## cubic ordered W0.5Mo0.5O3 (Fm-3m, #225)
DFT (PBE) results
unit-cell edge length a: 7.641 angstrom
density: 5.596 g/cm3
mean nearest-neighbour distance: 1.908 angstrom
shortest Mo–X distance (X in the first shell): 1.907 angstrom
longest Mo bond length in the first coordination shell: 1.907 angstrom

## orthorhombic Bi1 O6 Sc1 Sn2 (Imm2, #44), -4.5% biaxial (001) strain at constant perpendicular cell length
DFT (PBE) results
mean nearest-neighbour distance: 2.050 angstrom
shortest O–X distance (X in the first shell): 1.962 angstrom
longest O bond length in the first coordination shell: 2.210 angstrom

## tetragonal ordered Hf0.8Ti0.2N (I4/mmm, #139), +0.5% isotropic strain within the (001) plane
DFT (PBEsol) results
cell volume per atom: 11 A^3/atom

## monoclinic Mg1 O3 Zn2 (Cm, #8), ε_[010] = -2%, uniaxial
DFT (PBE) results
unit-cell edge length a: 12.02 angstrom
b-axis length: 3.231 angstrom
c: 7.798 angstrom
density: 4.591 g/cm3
mean nearest-neighbour distance: 1.989 angstrom
shortest Zn–X distance (X in the first shell): 1.995 angstrom

## rhombohedral Mo3 Ta3 W1 (R3m, #160)
EAM (force field) results
bulk modulus B: 233 GPa

## Ga1 P1
WC results
effective mass of electrons: 0.32 m0
lab value: electron mass 0.25 m_e (n-type, cyclotron mass, B along [100], pulsed-field cyclotron resonance)

## AsI3 (R-3), +2% uniaxial strain along [1-100], other dimensions held
rev-vdW-DF2 results
calculated direct band gap: 1.946 eV

## AuCu3-type ThSn3 (Pm-3m), -3% biaxial strain in the (001) plane, other dimensions held
rSCAN results
density of states within about 0.2 eV of the Fermi energy: 0.643 states/eV per atom
average Fermi velocity: 6.203 10⁵ m/s
strain energy Es: 26.21 meV atom⁻¹
mean in-plane normal stress in the tension-positive convention: -5.672 GPa

## orthorhombic Mg1 O3 V1 (Cmcm, #63)
DFT (r2SCAN) results
max. atomic spin moment ms: 1.025 μB

## trigonal Al2 Te3 (P-3m1, #164), ε_[11-20] = -1.2%, uniaxial
PBE+D3(BJ) results
unit-cell edge length a: 3.978 angstrom
c: 9.735 angstrom
density: 5.478 g/cm3
mean nearest-neighbour distance: 2.733 angstrom
shortest Al–X distance (X in the first shell): 2.682 angstrom
longest Al bond length in the first coordination shell: 2.966 angstrom
lab value: unstrained Al2 Te3 (disordered-vacancy wurtzite type, P63mc): density 4.54 g/cm³

## MnFe4Co3 (Pm), -0.5% uniaxial strain along [001]
DFT (PBEsol) results
unit-cell edge length a: 4.863 angstrom
b-axis length: 3.978 angstrom
c: 4.848 angstrom
density: 8.544 g/cm3
mean nearest-neighbour distance: 2.420 angstrom
shortest Mn–X distance (X in the first shell): 2.417 angstrom

## rhombohedral BaTiO3
DFT (r2SCAN) results
remark: doubtful: it includes the strain energy of another functional's geometry
energy difference ΔE with respect to the Amm2 phase: -0.39 meV atom⁻¹